LaCo$_{2}$NiC (space group P4/mmm) | DFT (PBEsol) | density of states N(E) averaged over approximately E$_{F}$ ± 0.4 eV 0.770 states/eV per atom | largest normal-mode wavenumber at the simulation cell's Brillouin-zone center 600.6 cm⁻¹